{"formula": "Pd4S", "sg": "P-421c, #114", "case": "(112) surface plane", "xc": "r2SCAN meta-GGA", "γ_surf [J m⁻²]": 1.16}
{"formula": "inverse perovskite Sr3PbN", "case": "(100) surface plane", "xc": "r2SCAN meta-GGA", "γ_surf [J m⁻²]": 0.61}
{"formula": "HgCdF4", "sg": "P4/mmm", "case": "(100) surface", "xc": "r²SCAN+rVV10", "γ_surf [J m⁻²]": 0.69}
{"formula": "NdPtSb", "sg": "F-43m, #216", "case": "(110) surface plane", "xc": "r2SCAN meta-GGA", "γ_surf [J m⁻²]": 1.12}
{"formula": "KGaOS", "sg": "Cmcm, #63", "case": "(010) surface plane", "xc": "r²SCAN+rVV10", "γ_surf [J m⁻²]": 0.31}
{"formula": "MgSnTaS6", "sg": "P312", "case": "(10-11) surface", "xc": "r2SCAN meta-GGA", "remark": "perhaps lowered by a distortion", "γ_surf [J m⁻²]": 0.10}
{"formula": "C11b MoGe2", "case": "(101) surface plane", "xc": "r2SCAN meta-GGA", "γ_surf [J m⁻²]": 1.64}
{"formula": "Ca2AlNbO6", "sg": "R-3, #148", "case": "(11-20) surface plane", "xc": "r2SCAN meta-GGA", "γ_surf [J m⁻²]": 1.40}
{"formula": "Li2HfO3", "sg": "C2/c", "case": "(10-1) surface", "xc": "r2SCAN meta-GGA", "γ_surf [J m⁻²]": 1.05}
{"formula": "Zn16(O2)2(OH)15F13", "sg": "P1, #1", "case": "(110) surface plane", "xc": "r2SCAN meta-GGA", "γ_surf [J m⁻²]": 0.54}
{"formula": "Ag3SbTe4", "sg": "C2/m, #12", "case": "(110) surface plane", "xc": "r²SCAN+rVV10", "γ_surf [J m⁻²]": 0.47}
{"formula": "Zn2GeSiP4", "sg": "I-4", "case": "(101) surface", "xc": "r²SCAN+rVV10", "γ_surf [J m⁻²]": 1.15}
{"formula": "Cs2TlBiO3", "sg": "P213", "case": "(100) surface", "xc": "r2SCAN meta-GGA", "γ_surf [J m⁻²]": 0.31}
{"formula": "B3S3Cl3", "sg": "P63/m", "case": "(21-30) surface", "xc": "r²SCAN+rVV10", "γ_surf [J m⁻²]": 0.11}
{"formula": "ZnBeSe2", "sg": "Pmn21, #31", "case": "(010) surface plane", "xc": "r2SCAN meta-GGA", "γ_surf [J m⁻²]": 0.37}
{"formula": "La2NiHfO6", "sg": "P21/c", "case": "(011) surface", "xc": "r²SCAN+U", "γ_surf [J m⁻²]": 1.33}
{"formula": "AlGeSe4", "sg": "I-42m, #121", "case": "(001) surface plane", "xc": "r²SCAN+rVV10", "γ_surf [J m⁻²]": 0.14}
{"formula": "Al38VN39", "sg": "Cm", "case": "(001) surface", "xc": "r2SCAN meta-GGA", "γ_surf [J m⁻²]": 2.09}
{"formula": "Al4GeC4", "sg": "Pnnm, #58", "case": "(110) surface plane", "xc": "r2SCAN meta-GGA", "remark": "may be polar", "γ_surf [J m⁻²]": 2.24}
{"formula": "WNiPt", "sg": "Ama2", "case": "(010) surface, no spin", "xc": "r2SCAN meta-GGA", "γ_surf [J m⁻²]": 2.42}
{"formula": "Pt3In2P2", "sg": "R-3m, #166", "case": "(11-20) surface plane", "xc": "r²SCAN+rVV10", "γ_surf [J m⁻²]": 1.28}
{"formula": "Ca23HgSb8(BO3)8", "sg": "P-6m2, #187", "case": "(10-11) surface plane", "xc": "r2SCAN meta-GGA", "γ_surf [J m⁻²]": 0.94}
{"formula": "LiLaLuBiO6", "sg": "P21, #4", "case": "(001) surface plane", "xc": "r2SCAN meta-GGA", "γ_surf [J m⁻²]": 0.90}
{"formula": "Zn23N16", "sg": "P1, #1", "case": "(2-10) surface plane", "xc": "r2SCAN meta-GGA", "γ_surf [J m⁻²]": 1.02}
{"formula": "In5Ga2AlAs8", "sg": "P-4, #81", "case": "(110) surface plane", "xc": "r2SCAN meta-GGA", "γ_surf [J m⁻²]": 0.63}
{"formula": "RbBaPdTaO6", "sg": "F-43m, #216", "case": "(111) surface plane", "xc": "r²SCAN+rVV10", "remark": "may be polar", "γ_surf [J m⁻²]": 1.56}
{"formula": "ZrGeSb", "sg": "P4/nmm, #129", "case": "(001) surface plane", "xc": "r2SCAN meta-GGA", "γ_surf [J m⁻²]": 0.85}
{"formula": "CsRbPdGe2", "sg": "Pmma, #51", "case": "(103) surface plane", "xc": "r²SCAN+rVV10", "γ_surf [J m⁻²]": 0.36}
{"formula": "Eu2Pd3Ag14", "sg": "R-3m, #166", "case": "(10-14) surface plane", "xc": "r2SCAN meta-GGA", "γ_surf [J m⁻²]": 1.04}
{"formula": "Ba3NTe", "sg": "Imma, #74", "case": "(001) surface plane", "xc": "r2SCAN meta-GGA", "γ_surf [J m⁻²]": 0.22}
{"formula": "Nb2PSe2", "sg": "P21/m, #11", "case": "(100) surface plane", "xc": "r2SCAN meta-GGA", "γ_surf [J m⁻²]": 0.54}
{"formula": "Cs2(SH)(SeH)", "sg": "P42/m", "case": "(111) surface", "xc": "r²SCAN+rVV10", "γ_surf [J m⁻²]": 0.29}